PBE+D3(BJ) run on Mo2 Pt1 S8 Ti1 (P3m1, No. 156), neutral missing sulfur atom (VS) (site 6 of 8), 36-atom cell (remark: doubtful) finished: density of states within about 0.4 eV of the Fermi level = 0.378 states/eV per atom